Simulation summary

r2SCAN+rVV10 run on Sr5Hf4O13 [Cmc21] (remark: this method missed its lab check) finished: calculated band gap = 4.76 eV
HSE06 on r2SCAN+rVV10 geometries run on Na-Ga co-doped wurtzite ZnO with 4.17% Na and 4.17% Ga on the cation sites, fully relaxed, single Zn44Na2Ga2O48 SQS (remark: this method missed its lab check) finished: calculated band gap (counting any defect levels) = 2.51 eV
HSE06 on r2SCAN+rVV10 geometries run on t-phase Hf0.5Zr0.5O2 (P42/nmc) with 12.5% La (cation-site basis) and 3.12% compensating O vacancies (O-site basis), epitaxially strained to the (001) plane of the polar phase at 0% biaxial strain, in its own lowest-energy orientation, single Hf14Zr14La4O62 SQS (remark: not checked against measurements; the tetragonal cell is distorted, and is tetragonal only on average) finished: calculated band gap (counting any defect levels) = 5.45 eV
HSE06 on r2SCAN+rVV10 geometries run on polar orthorhombic (Pca21) HfO2 with N on 3.12% of the anion sites and compensating vacancies on 1.56% of the O sites, (111) film at 0% biaxial strain, Hf32O61N2 cell, uniform polarization reversal through the tetragonal structure finished: calculated band gap (at the transition state) = 5.10 eV